initially clean W(110) with 3.5 H atoms added per nm², recoil ejection of W from the surface, single MD trajectory, 11.21 eV outward normal recoil of W (10 W-W, 1 W-H surface bonds, depth 1.06 Å below the top atom), cell area 0.85 nm², 0 K by r2SCAN molecular dynamics => greatest force pulling the W back 3.96 eV/Å, rise of the W at the greatest force 1.58 Å, angle of its flight from the normal (as the W comes clear) 14 degrees, kinetic energy of its lateral motion (as the W comes clear) 0.04 eV, kinetic energy of the slab (as the W comes clear) 0.46 eV, largest displacement in the slab (as the W comes clear) 0.32 Å